Compound; Space group; Case; Theory; Result
V2N; P-31m; vacancy-mediated migration of chromium, replacing vanadium, with a vanadium-site vacancy as its partner; r2SCAN; "QB(Cr, TS) from Bader charge analysis 0.46 e; magnetic moment of Cr at the transition state 0.87 μB; relaxation volume ΔV_rel at the transition state -1.4 Å³; minimum Cr-N distance at the transition state 1.94 Å; minimum Cr-V distance at the transition state 2.25 Å"
Ta4N5; I4/m; chromium replacing tantalum (Cr_Ta); r2SCAN; "Bader charge on Cr 1.59 e; magnetic moment on the Cr atom 2.45 μB; V_rel -2.1 Å³; nearest Cr–N separation 2.08 Å"